Calculated properties

Compound & Case & Theory & Remark & Result \\
\hline
otherwise hydrogen-covered (000$\bar{1}$) face of 4H-SiC with bilayer steps & reaction C2H2(g) → C2H2* (addition to dangling bonds; one C atom bonds to the bare site) at a bare Si atom at a step's edge, H on an adjacent Si, 2.62 nm² surface cell & rev-vdW-DF2//r²SCAN+rVV10 & not checked against measurements & reactant adsorption energy (negative if bound) -0.23 eV; energy change on going from the separated reactants to the product -1.08 eV \\
(111) face of silicon with all top-layer atoms singly terminated by CH$_{3}$ & etch step (*Si)3Si(CH3) + HF(g) → (*Si)3SiF + CH4(g) (HF replacing CH3), 1.15 nm² surface cell & HSE06-D3(BJ)//r²SCAN+rVV10 & not checked against measurements & E$_{ads}$ of the reactant (negative if bound) -0.13 eV; ΔE$_{rxn}$ with reactants and products at infinite separation -1.26 eV; reaction energy ΔE$_{r}$ (free reactants to adsorbed products, desorption excluded) -1.38 eV; desorption energy E$_{des}$ of the volatile product 0.12 eV \\
clean InP(001)-2×4 with mixed dimers & reaction Sb(CH3)3(g) → Sb(CH3)2* + CH3* (dissociative adsorption; Sb(CH3)2 goes to the In atom and CH3 to the P atom) at the two atoms of one dimer (bare In and bare P), 2.77 nm² cell & HSE06-D3(BJ)//r²SCAN+rVV10 & not checked against measurements & reactant adsorption energy (negative if bound) -0.99 eV; energy change on going from the separated reactants to the product -1.37 eV \\
amorphous SiO2 with 4.1 OH per nm² & etch step (*O)2SiF2 + H2S(g) → (*O)SiF2(SH) + *OH (H2S breaking the Si-O back bond; once the site has reacted with 1 HF), at the Si that starts bonded to F at 1.57, F at 1.58, O at 1.60 and O at 1.61 Å, whose 1.61 Å bond breaks, 1.45 nm² cell & RPBE//r²SCAN+rVV10 & not checked against measurements; one patch of a glass that a learned potential made; one site of one small amorphous model; the surface is metastable, as it has a lower form & E$_{ads}$ of the reactant (negative if bound) -0.10 eV; E$_{rxn}$ (product minus isolated reactants) 0.41 eV; reaction energy ΔE at the best site identified (product minus isolated reactants) 0.30 eV \\
Cl-covered Si0.5Ge0.5(001)-2×1, strained to the lattice of Si (−2.0%) & reaction H2(g) + Cl* → H* + HCl(g) (exchange with a surface group; the two bonds swap partners) at a surface Si atom, 2.36 nm² cell & ωB97M-V//r²SCAN+rVV10 with a CCSD(T) cluster correction & not checked against measurements; one random arrangement of the alloy & reactant adsorption energy (negative if bound) -0.04 eV; energy of the separated products relative to the separated reactants 0.69 eV; E(adsorbed products) − E(separated reactants), before desorption 0.52 eV; desorption energy of the gas-phase product 0.17 eV \\
hydroxylated HfO$_{2}$ (monoclinic) ($\bar{1}$11), 2.3 terminal + 2.3 bridging OH/nm^2 & reaction O-H* + Ir(acac)3 → O-Ir(acac)2* + Hacac (first ligand exchange), 1.31 nm² surface cell & rev-vdW-DF2//r²SCAN+rVV10 & not checked against measurements; a structure isn't fully relaxed; that state lies past the path's highest saddle & reactant adsorption energy (negative if bound) -1.66 eV \\
Ge(100)-(2×1) passivated with one Cl per dimer atom (two per dimer) & etch step H(g) → H (on its neighbour Ge), with the surface's Ge-Ge parted (the first reaction of H• near the Ge-Ge back bond of (*Ge)2GeCl2; once the site has reacted with 1 Cl2), 1.28 nm² surface cell & r²SCAN+rVV10 & not checked against measurements; includes the strain of a crowded layer & reactant adsorption energy before reaction (negative means binding) -0.08 eV; energy change from the separated reactants to the product -1.08 eV \\
bare (111) facet of bixbyite-structured In$_{2}$O$_{3}$ & ligand transfer O* + COF2 → O-COF* + F*, which hands F to a top In atom (originally bonded to 5 O), 1.78 nm² surface cell & rev-vdW-DF2//r²SCAN+rVV10 & not checked against measurements & reactant adsorption energy before reaction (negative means binding) -1.04 eV; energy change from the separated reactants to the product -1.00 eV \\